Computed values

[vdW-DF] BaBiCuS3 (Cmcm) (remark: doubtful: it includes the strain energy of another functional's geometry): formation energy per atom = -1.09 eV atom⁻¹
[PET-OMat-S (machine-learned potential)] TiPt7 (Fm-3m): formation energy per atom = -0.42 eV atom⁻¹